compound & symmetry & theory & remark & result \\
\hline
K2InH5 (potassium indium hydride) & P4/mmm, tetragonal & vdW-DF3-opt1 & - & compression modulus 19 GPa \\
AuCrO2 & P63/mmc & DFT-PBEsol & not the ground state; without LO-TO splitting & maximum zone-center phonon frequency (no LO-TO splitting) 659 cm^-1 \\